First-principles data

With PBEsol, we obtain for tetragonal MnFe5Ga4 in P4/mmm, no. 123 (shear strain of +1.12% between the [100] and [001] directions) an electronic DOS in a window of about ±0.2 eV centered on the Fermi energy of 1.160 states/eV per atom, a spin polarization P close to the Fermi level of -21.34 %, a maximum local spin moment of 2.002 Bohr magnetons, an elastic strain energy of 0.644 meV atom⁻¹ and a shear stress of 1.577 GPa. With rev-vdW-DF2, we obtain for trigonal ordered SnSe1.5Te0.5 in P3m1, no. 156 an electronic DOS in a window of about ±0.2 eV centered on the Fermi energy of 0.523 states/eV per atom. Calculations on cubic Ta2MoOs in Fm-3m, no. 225 (+4.5% equibiaxial strain in (111), other strain components zero) with BEEF-vdW yield an electronic DOS in a window of about ±0.2 eV centered on the Fermi energy of 0.262 states/eV per atom, an avg. Fermi velocity v_F of 4.477 10⁵ m/s, an elastic strain energy of 109.6 meV atom⁻¹ and a ⟨σ_∥⟩ (tension positive) of 21.41 GPa. With r²SCAN, we obtain for hexagonal HfCuIn in P-62m, no. 189 (+1.5% isotropic strain within the (0001) plane) an electronic DOS in a window of about ±0.2 eV centered on the Fermi energy of 0.373 states/eV per atom, an elastic strain energy of 4.420 meV atom⁻¹ and a ⟨σ_∥⟩ (tension positive) of 2.317 GPa. Calculations on cubic MgErCu2 in Fm-3m, no. 225 with HISS (remark: not the ground state) yield an electronic DOS in a window of about ±0.2 eV centered on the Fermi energy of 2.143 states/eV per atom, a spin polarization P close to the Fermi level of -72.33 % and a maximum local spin moment of 2.901 Bohr magnetons. With r2SCAN+SOC, we obtain for ThPb in P4/mmm an electronic DOS in a window of about ±0.2 eV centered on the Fermi energy of 0.494 states/eV per atom and an avg. Fermi velocity v_F of 3.833 10⁵ m/s. With PBEsol, we obtain for hexagonal PtNi6Ge in P-6m2, no. 187 (spin-paired calculation) an electronic DOS in a window of about ±0.2 eV centered on the Fermi energy of 1.820 states/eV per atom and a total energy relative to the FM-initialised calculation of 2.93 meV per Ni atom. With rev-vdW-DF2, we obtain for A15 Mo3Al in Pm-3n, no. 223 (remark: doubtful: the average over energy may be far from the value at the Fermi level itself, and can even change the other way) an electronic DOS in a window of about ±0.2 eV centered on the Fermi energy of 0.455 states/eV per atom. Calculations on MnP-type tungsten phosphide (shear strain of +3.6% between the [001] and [100] directions) with PBEsol yield an electronic DOS in a window of about ±0.2 eV centered on the Fermi energy of 0.408 states/eV per atom, an elastic strain energy of 11.00 meV atom⁻¹ and a shear stress of 6.714 GPa. Calculations on tetragonal Ti2CoPd in P4/mmm, no. 123 with r2SCAN+rVV10 yield an electronic DOS in a window of about ±0.2 eV centered on the Fermi energy of 1.080 states/eV per atom and an avg. Fermi velocity v_F of 2.345 10⁵ m/s. Calculations on rhombohedral Cu3Se2 in R32, no. 155 (+3.6% isotropic strain within the (0001) plane) with AM05 yield an electronic DOS in a window of about ±0.2 eV centered on the Fermi energy of 0.670 states/eV per atom. Calculations on Ru4Cu in I4/m with MVS yield an electronic DOS in a window of about ±0.2 eV centered on the Fermi energy of 1.278 states/eV per atom.